[RPBE on r2SCAN+rVV10 geometries] shorted Hf₀.₅Zr₀.₅O₂-based FeCAP (Pca21 phase, (111) orientation) with Ir(111) electrodes, 6 cation planes thick, ordered alloy, fcc Ir strained to fit the film, abrupt single-domain model, polarization counted from cubic fluorite, with 1/2 O removed for each outermost cation at its top interface (remark: not checked against measurements): difference in average electron barrier height of the two interfaces (polarization up minus down) = -0.09 eV, Eup − E_down per unit area = -0.07 J/m²
[PBEsol on r2SCAN+rVV10 geometries] polar Pca2_1 Hf₀.₅Zr₀.₅O₂(001) slab between the Ti faces of two TiN(111) electrodes shorted together, 8 cation planes thick, ordered alloy, rock-salt TiN strained to fit the film, abrupt single-domain model, polarization counted from cubic fluorite, with W in place of all the outermost cations and 1 O added for each outermost cation at its top interface (remark: not checked against measurements; sensitive to spin): difference in average electron barrier height of the two interfaces (polarization up minus down) = 0.36 eV
[TASK on r2SCAN+rVV10 geometries] polar Pca2_1 ZrO₂(001) slab between the Ti faces of two TiN(111) electrodes shorted together, 8 cation planes thick, rock-salt TiN strained to fit the film, abrupt single-domain model, polarization counted from cubic fluorite, with 1/2 H added for each outermost cation at its top interface (remark: not checked against measurements; a band edge is near the Fermi level in r2SCAN+rVV10, so carriers may spill into the film; electrons in the film probably pin an interface's barrier): difference in average electron barrier height of the two interfaces (polarization up minus down) = 0.45 eV
[PBEsol on r2SCAN+rVV10 geometries] polar Pca2_1 HfO₂(001) slab between the Ti faces of two TiN(111) electrodes shorted together, 8 cation planes thick, rock-salt TiN strained to fit the film, abrupt single-domain model, polarization counted from cubic fluorite, with 1/2 F added for each outermost cation at its top interface (remark: not checked against measurements): difference in average electron barrier height of the two interfaces (polarization up minus down) = -0.33 eV, Eup − E_down per unit area = -0.20 J/m²
[r2SCAN+rVV10] Mo(110)/wz-Al₀.₆₇Sc₀.₃₃N(0001)/Mo(110) heterostructure under short-circuit conditions, 8 cation planes thick, ordered alloy with zigzag chains of the rarer cation, bcc Mo strained to fit the film, single domain, with Y in place of all the outermost cations at its top interface (remark: not checked against measurements; an interface reacted; carriers spilled into the film in r2SCAN+rVV10, so barriers and fields reflect a pinned band edge, not the interface): difference in average electron barrier height of the two interfaces (polarization up minus down) = 0.83 eV, top electrode (TE) bias at which neither polarisation direction is energetically favoured (first-order approximation) = -0.03 V
[PBEsol on r2SCAN+rVV10 geometries] wurtzite-phase Al₀.₆₇Sc₀.₃₃N (0001) layer between two grounded Ti-terminated TiN (111) contacts, 8 cation planes thick, ordered alloy with zigzag chains of the rarer cation, rock-salt TiN strained to fit the film, single domain, with Si in place of all the outermost cations at its top interface (remark: not checked against measurements; the electrode is strained by up to 5.6%; an interface reacted; carriers spilled into the film in r2SCAN+rVV10, so barriers and fields reflect a pinned band edge, not the interface): difference in average electron barrier height of the two interfaces (polarization up minus down) = 0.45 eV
[LDA on r2SCAN+rVV10 geometries] a shorted capacitor of polar (Pca21) HfO2 (001) between Mo(110) electrodes, 8 cation planes thick, bcc Mo strained to fit the film, abrupt single-domain model, polarization counted from cubic fluorite, with 1 O added for each outermost cation at its top interface (remark: not checked against measurements): difference in average electron barrier height of the two interfaces (polarization up minus down) = -0.38 eV
[RPBE on r2SCAN+rVV10 geometries] a shorted capacitor of polar (Pca21) ZrO2 (001) between W(110) electrodes, 8 cation planes thick, bcc W strained to fit the film, abrupt single-domain model, polarization counted from cubic fluorite, with 1 O removed for each outermost cation at its top interface (remark: not checked against measurements): difference in average electron barrier height of the two interfaces (polarization up minus down) = -0.60 eV, Eup − E_down per unit area = 0.47 J/m²